rutile TiO2 in P42/mnm, interstitial H next to interstitial H, charge +1, spin 1/2, about C1 symmetry, nucleus: Ti with 6 O at 1.87 to 2.03 Å, 2.87 Å from the atom with the most spin | r²SCAN on HSE06 geometries (remark: hardly checked against measurements for such a metal; this charge is never the stable one; the orbital term is left out, and may be large; in a test radical the isotropic part was over 25% off the all-electron value) | titanium-47 axial hyperfine parameter b, defined by A∥ = a + 2b: -1.49 MHz